Calculated properties

Task: estimate the r²SCAN result for CaCd2Br6 in P-31m, trigonal.
Answer: density 4.53 g/cm³, energy above competing phases 35 meV/atom and cohesive energy 2.80 eV/atom

Q: What does r2SCAN+U give for Cu2MnTiO6 in Ibca?
A: The density is 5.33 g/cm³ and the energy above competing phases is 53 meV/atom.

Q: What does r²SCAN give for Cs4SiTe4 in P-43m?
A: The density is 4.09 g/cm³, the energy above competing phases is 71 meV/atom and the cohesive energy is 2.82 eV/atom.

Task: estimate the r2SCAN+U result for Ti2WO6 in Pnnm, orthorhombic.
Answer: density 6.38 g/cm³ and energy above competing phases 10 meV/atom

Q: What does r2SCAN+rVV10 give for NiMnS2 in I-42d, tetragonal?
A: The density is 4.04 g/cm³, the energy above competing phases is 85 meV/atom, the cohesive energy is 4.35 eV/atom and the states at Fermi level is 0.58 per eV per atom.

Task: estimate the r²SCAN result for ScGa2N3 in Pmn21.
Answer: density 5.41 g/cm³, energy above competing phases 73 meV/atom and cohesive energy 5.10 eV/atom

Task: estimate the r2SCAN+rVV10 result for CmPS3 in P-1.
Answer: density 5.19 g/cm³, energy above competing phases 88 meV/atom and cohesive energy 4.61 eV/atom

Task: estimate the r²SCAN result for alpha-Sr2CrO4 in I4/mmm.
Answer: density 5.38 g/cm³, energy above competing phases -8 meV/atom, cohesive energy 5.44 eV/atom and states at Fermi level 0.22 per eV per atom